Simulation summary

[r²SCAN+rVV10] tetragonal KVN2 (potassium vanadium nitride) in I-42d, No. 122: volume per atom = 16 A^3/atom